Hf₆O in P-31m by WC → average volume per atom 19 Å³ per atom
TaZr₂N₃ in I4/mmm by PBE → N(E) within ~0.2 eV of EF 0.361 states/eV per atom
TiSnS3Se in P3m1, -4.5% biaxial strain in the (0001) plane by PBE+D3(BJ) → E_strain 48.40 meV/atom, average in-plane normal stress (+ tensile, − compressive) -8.543 GPa
Sn3Si2C3 in Pm by PBE+D3 (remark: doubtful: it includes the strain energy of another functional's geometry) → enthalpy of formation 0.6 eV atom⁻¹
ordered W₀.₅Mo₀.₅Se₁.₅Te₀.₅, two-dimensional crystal, +0.75% uniaxial strain in its plane, at right angles to a shortest lattice vector by PBEsol → me* 0.50 m₀
La2NiGeO6 in P4/mmm by PBEsol (remark: doubtful) → largest atomic spin magnetic moment 0.464 Bohr magnetons
InGaAlN₃ in Imm2 by HSE06@PBE → calculated band-gap energy 2.3 eV
ReW₃Se₄Te₄ in P3m1 by optB86b-vdW → N(E) within ~0.4 eV of EF 0.305 states/eV per atom, spin polarisation in the vicinity of the Fermi level 10.26 %, largest atomic spin magnetic moment 0.467 Bohr magnetons
face-centered cubic Li, +3% biaxial strain in the (111) plane by PW91 → N(E) within ~0.2 eV of EF 0.498 states/eV per atom, mean Fermi velocity ⟨vF⟩ 8.040 10⁵ m/s, E_strain 3.660 meV/atom, average in-plane normal stress (+ tensile, − compressive) 0.888 GPa
Ga₅AlP₆ in P3m1, -1% biaxial strain in the (0001) plane by PBE → a-axis length 3.844 Å, c lattice constant 19.26 Å, density ρ 3.783 g cm⁻³, average nearest-neighbor distance ⟨dNN⟩ 2.366 Å, minimum first-shell coordination distance d_min of Ga 2.366 Å, first-shell Ga bond distance (max.) 2.390 Å
ordered Cd₀.₅Hg₀.₅Se in R3m by PBE → density ρ 6.473 g cm⁻³, average nearest-neighbor distance ⟨dNN⟩ 2.692 Å, a-axis length 4.408 Å, c lattice constant 21.54 Å, average nearest-neighbor distance at the 4-coordinate Se site 2.697 Å
Pb6W2O10Br3Cl in Amm2, +2% uniaxial strain along [001] by PBE → a-axis length 11.29 Å, cell length b 5.710 Å, c lattice constant 13.85 Å, density ρ 7.615 g cm⁻³, average nearest-neighbor distance ⟨dNN⟩ 2.276 Å, minimum first-shell coordination distance d_min of W 1.734 Å